Simulation summary

gaseous c-C5F8, name: octafluorocyclopentene by PBE0-D3(BJ)//ωB97X-D3(BJ) (remark: not checked against measurements) => vertical detachment energy of the anion 2.32 eV
gaseous HN3, name: hydrazoic acid by r²SCAN-D4//ωB97X-D3(BJ) (remark: not checked against measurements; the ion is at best metastable) => vertical detachment energy of the anion 1.24 eV
gaseous SrI, name: strontium monoiodide by PBE0-D3(BJ)//ωB97X-D3(BJ) (remark: not checked against measurements; probably a little low, as the bonds to iodine come out too short) => vertical detachment energy of the anion 1.18 eV
gaseous FCN, name: cyanogen fluoride by ωB97M-V//ωB97X-D3(BJ) (remark: not checked against measurements) => vertical detachment energy of the anion 2.48 eV
gaseous CoCp(NH3), name: ammine(cyclopentadienyl)cobalt by PBE0-D3(BJ)//ωB97X-D3(BJ) (remark: not checked against measurements; a structure keeps a stray imaginary mode; the ion is at best metastable) => vertical detachment energy of the anion (weakly bound fragments) 1.22 eV
gaseous SeCl(NMe2), name: chloro(dimethylamido)selenium by ωB97M-V//ωB97X-D3(BJ) (remark: not checked against measurements; spin-contaminated) => vertical detachment energy of the anion (weakly bound fragments) 4.14 eV
gaseous C2H5, name: ethyl radical by PBE0-D3(BJ)//ωB97X-D3(BJ) (remark: not checked against measurements; more diffuse functions might bind the anion more; the ion is at best metastable) => vertical detachment energy of the anion 0.02 eV
gaseous Fe(NO), name: nitrosyliron by PBE0-D3(BJ)//ωB97X-D3(BJ) (remark: not checked against measurements) => vertical detachment energy of the anion 1.25 eV
gaseous Mo(CNMe), name: (methyl isocyanide)molybdenum by PBE0-D3(BJ)//ωB97X-D3(BJ) (remark: not checked against measurements) => vertical detachment energy of the anion 0.66 eV
gaseous Ir(Me-amd)(cod), name: (1,5-cyclooctadiene)(N,N'-dimethylacetamidinato)iridium by B2GP-PLYP-D3(BJ)//ωB97X-D3(BJ) (remark: not checked against measurements; more diffuse functions might bind the anion more; the ion is at best metastable) => vertical detachment energy of the anion 0.22 eV
gaseous CuCp(thf), name: (cyclopentadienyl)(tetrahydrofuran)copper by PBE0-D3(BJ)//ωB97X-D3(BJ) (remark: not checked against measurements; the ion is at best metastable) => vertical detachment energy of the anion (weakly bound fragments) 1.40 eV
gaseous Htriaz, name: 1,3-diisopropyltriazene by PBE0-D3(BJ)//ωB97X-D3(BJ) (remark: not checked against measurements; more diffuse functions might bind the anion more; the ion is at best metastable) => vertical detachment energy of the anion 0.14 eV
gaseous Ta(O)H, name: hydridooxotantalum by CCSD(T)//ωB97X-D3(BJ) (remark: not checked against measurements; spin-contaminated) => vertical detachment energy of the anion 1.50 eV
gaseous C2Cl4, name: tetrachloroethylene by ωB97M-V//ωB97X-D3(BJ) (remark: not checked against measurements) => vertical detachment energy of the anion 2.91 eV
gaseous PdCp, name: (cyclopentadienyl)palladium by PBE0-D3(BJ)//ωB97X-D3(BJ) (remark: not checked against measurements) => VDE (rearranged anion) 1.58 eV
gaseous C2HCl3, name: trichloroethylene by ωB97M-V//ωB97X-D3(BJ) (remark: not checked against measurements) => vertical detachment energy of the anion 2.89 eV
gaseous SiF3(OiPr), name: trifluoro(isopropoxy)silane by B2GP-PLYP-D3(BJ)//ωB97X-D3(BJ) (remark: not checked against measurements; the ion is at best metastable) => vertical detachment energy of the anion 1.89 eV
gaseous CoCp(CO)(NH3), name: ammine(carbonyl)(cyclopentadienyl)cobalt by PBE0-D3(BJ)//ωB97X-D3(BJ) (remark: not checked against measurements) => vertical detachment energy of the anion (weakly bound fragments) 1.50 eV
gaseous Mn(EtCp)2, name: bis(ethylcyclopentadienyl)manganese by B2GP-PLYP-D3(BJ)//ωB97X-D3(BJ) (remark: not checked against measurements) => vertical detachment energy of the anion 1.39 eV
gaseous RuFCl3, name: trichlorofluororuthenium by PBE0-D3(BJ)//ωB97X-D3(BJ) (remark: not checked against measurements) => vertical detachment energy of the anion 4.56 eV
gaseous 1-C4F8, name: octafluoro-1-butene by PBE0-D3(BJ)//ωB97X-D3(BJ) (remark: not checked against measurements) => vertical detachment energy of the anion 2.21 eV
gaseous C6F6, name: hexafluorobenzene by r²SCAN-D4//ωB97X-D3(BJ) (remark: not checked against measurements) => vertical detachment energy of the anion 1.61 eV
gaseous HfH2F, name: fluorodihydridohafnium by ωB97M-V//ωB97X-D3(BJ) (remark: not checked against measurements) => vertical detachment energy of the anion 0.75 eV
gaseous CuCl(PMe3), name: chloro(trimethylphosphine)copper by ωB97M-V//ωB97X-D3(BJ) (remark: not checked against measurements; the ion is at best metastable) => vertical detachment energy of the anion 0.26 eV